First-principles data

At the r2SCAN meta-GGA level, TaNb3Co2Ni2 (space group Cm) (m/n superlattice, m = 2, n = 2) shows a mean distance from Ni to its 9 nearest neighbours of 2.597 Å and a mean distance from Co to its 9 nearest neighbours of 2.592 Å.